Compound  Symmetry  System  Functional  Result
boron nitride  No. 216  sheared along [-1-12] on (111), cell otherwise free to relax  r2SCAN meta-GGA  d(B–N) of the most stretched bond at shear strain γ = 17.5% 1.609 Å; d(B–N) of the most stretched bond at shear strain γ = 21% 1.639 Å; d(B–N) of the most stretched bond at shear strain γ = 23.2% 1.679 Å; d(B–N) of the most stretched bond at shear strain γ = 24% 1.702 Å; d(B–N) of the most stretched bond at shear strain γ = 24.5% 1.717 Å; d(B–N) of the most stretched bond at shear strain γ = 24.9% 1.760 Å
aluminium nitride  No. 186  ordered alloy with B substituting for 1 of 8 Al atoms, WZ structure, P3m1 Al7BN8 cell, charge state q = 0, tension ∥ [0001], other σij = 0  r2SCAN meta-GGA  separation of the boron–nitrogen neighbours most extended by the load at 0% applied tensile strain 1.597 Å; separation of the boron–nitrogen neighbours most extended by the load at 1% applied tensile strain 1.612 Å; separation of the boron–nitrogen neighbours most extended by the load at 2.5% applied tensile strain 1.638 Å; separation of the boron–nitrogen neighbours most extended by the load at 5% applied tensile strain 1.694 Å; separation of the boron–nitrogen neighbours most extended by the load at 6.2% applied tensile strain 1.748 Å; separation of the boron–nitrogen neighbours most extended by the load at 7.5% applied tensile strain 1.809 Å